First-principles data

At the N12 level, the (111) face of CdO (Pm-3n) (thickness t = 7.2 Å) shows an IP of 5.69 eV.
At the r²SCAN level, the (100) face of NaAg2Cl3 (I4/mmm) (thickness t = 9.7 Å) shows an IP of 5.55 eV.
According to r²SCAN, a silicon substitutional on carbon (Si_C) in a sheet of CoC4N2H4Cl2 (1 out of 8) (remark: doubtful: the run may have ended in a false, metastable or unconverged electronic or spin state) has an IP of 5.25 eV.
At the r²SCAN level, the (100) face of Pb4SnSSe4 (I4/m) (thickness t = 9.5 Å) shows an IP of 4.73 eV.
According to PBEsol, the (010) face of AgZnGaS3 (Cm) (thickness t = 5.7 Å) has an IP of 5.87 eV.
At the EV93 level, the (010) surface of Tl2HfSe3 (P21/m) (4.0 Å film) shows an IP of 5.12 eV.
At the vdW-DF2 level, the (100) face of PbCdSnTe3 (Imm2) (thickness t = 4.4 Å) shows an IP of 4.82 eV.
At the r2SCAN+rVV10 level, a freestanding sheet of γ-InSe (1L) shows an IP of 6.21 eV.
At the PBEsol level, the (001) face of tetragonal CsAgCl2 (thickness t = 9.7 Å) shows an IP of 5.22 eV.
At the HISS+SOC level, the (010) face of BaLaAgS3 (P21/m) (thickness t = 8.5 Å) shows an IP of 5.44 eV.
At the WC level, the (0001) surface of Li2NiO2 (P-3m1) (9.9 Å film) shows an IP of 2.33 eV.
At the r²SCAN level, the (11-20) surface of BaRuPtO6 (P312) (5.3 Å film) shows an IP of 6.14 eV.